Calculated properties

At the r2SCAN+rVV10 level, the reaction Ta-O-H* + SiCl4 → Ta-O-SiCl3* + HCl (next cycle's ligand exchange; following O-H* + TaCl5 → O-TaCl4* + HCl and then O-TaCl4* + H2O → O-TaCl3(OH)* + HCl and then O-TaCl3(OH)* + H2O → O-TaCl2(OH)2* + HCl and then O-TaCl2(OH)2* + H2O → O-TaCl(OH)3* + HCl and then O-TaCl(OH)3* + H2O → O-Ta(OH)4* + HCl; the grafted Ta is bonded to one O and one OH of the surface) on α-cristobalite SiO2(101) with a single-silanol surface concentration of 4.9 × 10¹⁴ cm⁻² (1.63 nm² cell) shows a new Si-O bond length in the product of 1.60 Å.